{"formula": "rock-salt ScN(110) surface", "case": "slab thickness = 11.1 Å", "xc": "DFT (PBEsol)", "E_surf [J/m2]": 3.0}
{"formula": "ordered NaTa0.5Nb0.5O3", "sg": "R3, rhombohedral", "xc": "DFT (PBEsol)", "formation energy per atom [eV per atom]": -2.7}
{"formula": "ordered Sn0.6Si0.4", "sg": "Cm, monoclinic", "xc": "DFT (r2SCAN)", "calculated maximum gap around the Fermi energy [eV]": 0.339, "calculated E_LUMO − E_HOMO [eV]": 0.339}
{"formula": "β-tridymite SiO2", "xc": "PBEsol0", "calculated band gap [eV]": 7.9, "expt.": "SiO2 (hexagonal, P3121): band gap 8.9 eV (direct)"}
{"formula": "ordered Hf0.5Ti0.5Br0.5Cl3.5", "sg": "P1, triclinic", "xc": "PET-MAD-S 1.6+D3(BJ) (machine-learned potential)", "volume [A^3/atom]": 27}
{"formula": "ordered Sr0.5Ca0.5Cd2Sb2(010) surface", "sg": "C2/m, monoclinic", "case": "slab thickness = 7.0 Å", "xc": "DFT (r2SCAN)", "ionization potential (IP) [eV]": 4.2}
{"formula": "ordered AlAs0.25Sb0.75", "sg": "R3m, rhombohedral", "xc": "PET-OMAD-S (machine-learned potential)", "frequency of the lowest Γ-point optical mode (negative values denote imaginary frequencies) [1/cm]": 42.33}
{"formula": "ordered Mg0.4Cd0.6Te", "sg": "Cm, monoclinic", "case": "Al_{Cd} (site 2 of 3), substitution level 1/9", "xc": "DFT (PBEsol)", "cell parameter a [Å]": 7.988, "b [Å]": 4.582, "cell parameter along the c axis [Å]": 18.70, "average distance from the impurity site to the 4 nearest atoms [Å]": 2.704, "relative change in volume per atom [%]": -0.025}